Simulation summary

Calculations on Na2LiPSe4 [I-4] with AM05 (remark: doubtful: it includes the strain energy of another functional's geometry) yield a formation enthalpy of -0.74 eV atom⁻¹.
Calculations on CsRbMg2Sb2 [P4mm] with PET-MAD-S 1.6 (machine-learned potential) yield a formation enthalpy of -0.75 eV atom⁻¹.
With PET-OMAD-S (machine-learned potential), we obtain for TlSiP [R3m] a formation enthalpy of 0.19 eV atom⁻¹.
Calculations on LiKSTe4 [I-4] with r2SCAN meta-GGA yield a formation enthalpy of -0.23 eV atom⁻¹.